gas-phase cleavage of CuCl(PH3)⁺ into CuCl and PH3 with charge retention on PH3 by ωB97M-V//ωB97X-D3(BJ) (remark: not checked against measurements; the double hybrid and the other functionals disagree) => 0 K dissociation energy 2.24 eV
bond scission in adsorbed CCHCHCHCHC to give 2 CHCHC* on Ru(10-15) by RPBE//rev-vdW-DF2 => ETS − EIS, with the adsorbed reactant as initial state 0.74 eV
Si(100)-(2×1), with one H on each dimer atom, C atom (in C5H6F3O2; bonded to 3 F and C) of reacted trifluoroacetylacetone (enol) (turned into C5H6F3O2 (with H from the slab, on Si)), coverage 0.85 per nm² by HSE06 ΔSCF on r2SCAN+rVV10 geometries (remark: not checked against measurements; other products may be lower) => core-level C 1s binding-energy shift (relative to C bonded to 3 F and C in gaseous Htfac) -1.61 eV
cubic Al3Zr [#221], vacancy on the Zr sublattice by r2SCAN => relaxation volume in a 108-site supercell -7.0 Å^3
glassy InGaZnO4, O atom (bonded to 1 In, 1 Ga and 2 Zn; 3.36 Å from the defect) at an O vacancy (charge 0; the missing O was bonded to 2 Ga and 1 Zn; nearest metals Ga at 2.3 Å, Zn at 2.7 Å, Ga at 3.1 Å, Ga at 3.2 Å and Zn at 3.5 Å) by HSE06 on r2SCAN geometries (remark: such values missed their lab check; a learned potential made the glass; includes a lasting rearrangement of the glass) => ¹⁷O quadrupolar coupling constant C_Q -2.12 MHz
the gas-phase dissociative ionization e⁻ + PdO2 → PdO⁺ + O + 2 e⁻ by PBE0-D3(BJ)//ωB97X-D3(BJ) (remark: not checked against measurements; a ground state's spin is unsure) => thermodynamic threshold (T = 0 K) 11.47 eV
gaseous TaF5⁺, doublet, cation of: tantalum pentafluoride by ωB97X-D3(BJ) => net Hirshfeld charge on the Ta atom 1.26 e, least positive Hirshfeld charge at a single F center -0.11 e, most positive fluorine Hirshfeld atomic charge 0.18 e, Hirshfeld ρs(Ta) 0.01, least positive Hirshfeld spin population of any fluorine atom 0.00, highest Hirshfeld spin population among the fluorine atoms 0.98
free-standing α-Al2O3 in the corundum structure (R-3c, (10-10) slab, thickness = 4 cation layers), pristine surface, indexed using lattice parameters 4.8, 4.8 and 13.0 Å by PBEsol on r2SCAN+rVV10 geometries (remark: not checked against measurements; the film left that phase as it relaxed, and what it became depends on the search) => surface excess energy per unit area relative to the parent crystal, averaged over both sides 1.706 J/m², energy relative to the bulk α (corundum, R-3c) phase 819.4 meV per cation, absolute electrostatic potential energy difference between the vacuum regions on either side of the slab 0.00 eV
boron-doped wurtzite AlN (16.7% of cation sites), (0001) film, +1% epitaxial strain, one Al40B8N48 SQS supercell by LDA (remark: not checked against measurements) => lattice parameter a 3.032 Å, c-axis lattice parameter 4.781 Å
C at an asymmetric GB (Σ75, misorientation angle 52.2°, planes (3 -4 0)/(2 -11 10)) in Mo (bcc), lowest-energy solute arrangement identified, 1.34 per nm² by LAK + Landauer transport (remark: the same calculation in r2SCAN missed its lab check on pure metals' clean boundaries) => additional specific resistance due to the solute 0.047 fΩ m², RA product 1.05 fΩ m², electron reflection coefficient R (mean), (3 -4 0) side incidence 54.7 %, electron reflection coefficient R (mean), (2 -11 10) side incidence 53.9 %, Landauer conductance divided by cross-sectional area 0.5193 ×10¹⁵ S/m²
amorphous ternary oxide containing indium and zinc in a mole ratio of 1 to 2, O atom (bonded to 2 In and 2 Zn; 3.05 Å from the defect) at an O vacancy holding two H (charge +2; as one H on metal and a hydroxyl; the missing O was bonded to 2 In and 2 Zn; nearest metals Zn at 1.9 Å, In at 2.0 Å, In at 2.3 Å, Zn at 3.0 Å and Zn at 3.5 Å) by r2SCAN (remark: such values missed their lab check; a learned potential made the glass) => ¹⁷O quadrupolar coupling constant C_Q 2.17 MHz, ηQ 0.34
polar orthorhombic (Pca21) Hf0.5Zr0.5O2, (111) film at +2% biaxial strain, one quasi-random Hf16Zr16O64 cell, lowest unconstrained path found for polarization reversal in 32 formula units by HSE06 on r2SCAN+rVV10 geometries (remark: the saddle is unconfirmed) => calculated energy gap (at the transition state) 5.81 eV